Calculations on Pt_Si in beta-trisilicon tetranitride [P6_3/m] (charge -3, spin 1/2, about C1 symmetry, nucleus: Si with 4 N at 1.70 to 1.76 Å, 2.84 Å from the atom with the most spin) with DFT-HSE06 (remark: the isotropic part lacks core polarization) yield a ²⁹Si HFC Axx (principal value of smallest magnitude) of 4.62 MHz, a ²⁹Si principal hyperfine coupling constant (intermediate in magnitude) of 6.06 MHz and a largest-magnitude principal value of the ²⁹Si hyperfine tensor of 6.48 MHz.
With DFT-r2SCAN, we obtain for an O atom (bonded to 4 In; 3.42 Å from the defect) at an O vacancy holding two H (charge 0; as two H on metals; the missing O was bonded to 3 In and 1 Zn; nearest metals In at 2.1 Å, In at 2.2 Å, Zn at 2.3 Å, In at 3.1 Å and In at 3.2 Å) in amorphous mixed oxide of indium, gallium and zinc in the atomic proportions 10:1:1 (remark: not checked against measurements; a learned potential made the glass; with the core hole its sign may differ) an initial-state O 1s core-level binding energy shift relative to the O average in the defect-free film of -0.21 eV and a change in the atom's initial-state O 1s binding energy on introducing the defect of -0.18 eV.
Calculations on the reaction O-[C3H9Si]* + HfCl4 → O-HfCl3* + [C3H9Si]Cl at a full inhibitor layer of (dimethylamino)trimethylsilane (bound by SiMe3(NMe2) + H* → SiC3H9* + C2H7N; 3.4 per nm²) on a-InGaZnO4 with a surface OH coverage of 6.9 per nm² (surface cell area 1.16 nm², p = 10 Pa) with transition-state theory on ωB97M-V//r²SCAN+rVV10 (remark: not checked against measurements; one patch of a glass that a learned potential made; the slab has a lower form; with estimated vibrations) yield a log10 of the site-normalised net rate (s⁻¹) at 150 °C, parallel reactions not considered of -18.1, a log10 of the site-normalised net rate (s⁻¹) at 250 °C, parallel reactions not considered of -15.0 and a log10 of the site-normalised net rate (s⁻¹) at 350 °C, parallel reactions not considered of -12.9.
Calculations on Ni_C in titanium(IV) carbide [Fm-3m] (chemical potentials bounded by the elemental phases or spontaneous vacancy formation, competing compounds not considered) with optB86b-vdW on r²SCAN geometries (remark: not checked against measurements) yield a defect formation energy of dissolved Ni, Ti-rich chemical potentials, bulk Ni reference of 2.56 eV and a defect formation energy of dissolved Ni, C-rich chemical potentials, bulk Ni reference of 3.42 eV.
With transition-state theory on rev-vdW-DF2//r²SCAN+rVV10, we obtain for the reaction [C4H12NSi]* + Ru(cymene)(chd) → [C4H12NSi]Ru(cymene)* + chd (Ru(cymene)(chd) = (1,3-cyclohexadiene)(p-cymene)ruthenium) at a full inhibitor layer of bis(dimethylamino)dimethylsilane (bound by SiMe2(NMe2)2 + H* → SiC4H12N* + C2H7N; 2.1 per nm²) on amorphous SiO2 with 4.1 OH per nm² (1.45 nm² cell, gas at 10 Pa) (remark: not checked against measurements; a spectator ligand has slipped on or left its metal; no saddle was found; one patch of a glass that a learned potential made; the products lie above the transition state; the slab has a lower form; with estimated vibrations) a log10 of the site-normalised net rate (s⁻¹) at 150 °C, parallel reactions not considered of -30.2, a log10 of the site-normalised net rate (s⁻¹) at 250 °C, parallel reactions not considered of -24.4 and a log10 of the site-normalised net rate (s⁻¹) at 350 °C, parallel reactions not considered of -20.5.
With RPBE on rescaled r²SCAN geometries, we obtain for a freestanding [0001]-oriented nanowire, 0.96 nm in diameter, of dipalladium silicide [P-62m] (18-atom Pd12Si6 repeat unit, axial transport at 300 K) (remark: not checked against measurements) a ballistic-limit conductance (chemical potential shift Δμ = -0.2 eV) of 5.56 G₀, a ballistic-limit conductance (chemical potential shift Δμ = -0.1 eV) of 6.07 G₀, a ballistic-limit conductance (chemical potential shift Δμ = +0.1 eV) of 4.65 G₀ and a ballistic-limit conductance (chemical potential shift Δμ = +0.2 eV) of 5.18 G₀.
Calculations on Hf_Sc in Al7ScN8 [Cm] (ordered phase of the alloy) with DFT-HSE06 (remark: spin-orbit coupling matters here, and is left out; less sure for a partly filled d or f shell; the host's gap may be too narrow; this method missed its lab check) yield a (+/0) level relative to the valence band maximum of 4.91 eV and a (+/0) level's depth below the conduction band minimum of 0.47 eV.
Calculations on the SiH3 adlayer on the Si-terminated (10-11) surface of hexagonal MoSi2 (lateral cell area: 1.07 nm²) with RPBE//rev-vdW-DF2 (remark: not checked against measurements; at best metastable in rev-vdW-DF2) yield an average formation energy per adsorbate with respect to SiH4 and H2 gases, 4.7 adsorbates/nm² of 0.01 eV, an average formation energy per adsorbate with respect to SiH4 and H2 gases, 5.6 adsorbates/nm² of 0.06 eV and an average formation energy per adsorbate with respect to SiH4 and H2 gases, 6.6 adsorbates/nm² of 0.17 eV.